formula; symmetry; theory; magnetic moment [μB/atom]
TiSrTeO₆; P312; GGA-PBE; 0.0
Fe₉Ni₃O₁₆; P2; r2SCAN+U; 0.0
FeSr₂AsO₆; Fm3̄m; r²SCAN; 0.0
Mn₂NaO₄; R3m; GGA-PBE; 0.3
ZnNaP; P4/nmm; r2SCANh; 0.0
Cs₂SnBr₆ (cesium hexabromostannate(IV)); Fm3̄m; GGA-PBE; 0.0
ReMnNi₂O₆; R3; r²SCAN; 0.2
Co₂NaB₂; I4/mmm; r²SCAN; 0.0
LiMgAlH6; P42nm; r²SCAN; 0.0
NaLaS2; R3m; r2SCAN+rVV10; 0.0
VSbO₄ (vanadium antimonate); P2₁/m; r2SCAN+rVV10; 0.0
AgKCsSb; P2₁/m; r2SCAN+rVV10; 0.0
gamma-magnesium dihydride; -; HSE06; 0.0
PbLa2ReO6; P-1; r²SCAN; 0.0
Ti₂ThSi₂C; P4/mmm; r²SCAN; 0.0
Na4Pb3O8; R-3m; r²SCAN; 0.0
FeNa₂Se₂; Ibam; r2SCAN+rVV10; 0.0
huntite-type lanthanum ferroborate; -; GGA-PBE; 0.0
MnCo₂Ni₃O₈; R3̄m; r2SCAN+U; 0.1
zircon gadolinium orthovanadate; -; GGA-PBE; 0.0
NiCuO₂; C2/c; r²SCAN; 0.0
Sn₂SrAs₂; P3̄m1; HSE06; 0.0
CaCO₃ (calcium carbonate); R32; r²SCAN; 0.0
ThCu₂Ca₂Se₅; C2/m; r2SCAN+rVV10; 0.0